formula  symmetry  case  functional  wire-grid extinction ratio (ER) at λ = 225 nm [dB]  wire-grid transmission for the passed polarisation at 225 nm [%]
SnVO4  No. 65  gap: HSE06, wavelength: 225, period: 100, width: 30, height: 150  Meep, on r2SCAN+U with the gap of HSE06  32.9  39